Compound & Space group & System & Theory & Remark & Workfunction [eV] \\
\hline
Heusler ScPd2In & Fm-3m & (110) surface, 9.2 Å film & vdW-DF3-opt1 & - & 4.20 \\
hexagonal PtAu3 intermetallic & P-6m2, No. 187 & (11-20) facet, 7.0 Å film & DFT (r2SCAN) & - & 5.11 \\
rhombohedral Mg3Ga intermetallic & R-3m, No. 166 & (10-11) facet, 10.4 Å film & DFT (LDA) & doubtful: the cells may differ in a second way, such as a distortion that only some of them made, so their differences needn't come from the stated change & 3.88 \\
monoclinic zirconium carbide Zr6C5(110) slab & C2/m, No. 12 & 4.7 Å film & DFT (r2SCAN) & - & 2.75 \\
tetragonal manganese niobium oxide MnNbO4(100) slab & I-4m2, No. 119 & 5.8 Å film & DFT (PBEsol) & - & 5.80 \\
tetragonal Ag4CuZn5 intermetallic & P4/mmm, No. 123 & (110) facet, 4.2 Å film & DFT (r2SCAN) & - & 4.40 \\
Pd3AuSn & C2/c & (001) surface, 6.9 Å film & hybrid DFT (HSE06) & - & 4.76 \\
Ir2In5 intermetallic & - & (001)-oriented slab, about 11 Å thick & DFT (r2SCAN) & - & 4.13 \\